First-principles data

r2SCAN on HSE06 geometries run on hexagonal GaN, complex formed by iron substituting for gallium and interstitial nitrogen (Fe_Ga–N_i), charge +1, spin 5/2, about C1 symmetry, nucleus: Ga with 4 N at 1.90 to 2.01 Å, 3.47 Å from the atom with the most spin (remark: a state with opposed spins is lower; not HSE06's ground state; the isotropic part lacks core polarization; in a test radical the isotropic part was over 25% off the all-electron value) finished: gallium-69 contact hyperfine constant = 26.6 MHz, anisotropic part (A∥ − a_iso)/2 of the ⁶⁹Ga hyperfine interaction = 4.76 MHz